First-principles data

When GaSe (phase not stated) is measured, the electronic permittivity is 7.443 (high frequency). According to HSE06+D3, gamma-GaSe (R3m) has a high-frequency dielectric constant ε∞ of 6.93, a frequency of the lowest Γ-point optical mode of 59 cm⁻¹ and a highest zone-centre vibrational frequency including the LO shift of 318 cm⁻¹.